Simulation summary

At the r2SCAN+rVV10 level, the cesium silver neptunium sulfide Cs2AgNp3S8 (P1, triclinic) shows a 5p-projected electron count per Cs site in the occupied bands of 6.0, a band center ε_5p − E_VBM of occupied Cs states of -8.33 eV, a 4d-projected electron count per Ag site in the occupied bands of 9.8, a band center ε_4d − E_VBM of occupied Ag states of -3.26 eV, a 6d-projected electron count per Np site in the occupied bands of 2.3 and a 5f-projected electron count per Np site in the occupied bands of 3.9.
At the r2SCAN+rVV10 level, CaYNi2 (R3m) shows a 4d-projected electron count per Y site in the occupied bands of 2.1, a DOS-weighted average of E − EF over occupied Y 4d states of -2.05 eV, a 3d-projected electron count per Ni site in the occupied bands of 8.9 and a DOS-weighted average of E − EF over occupied Ni 3d states of -2.25 eV.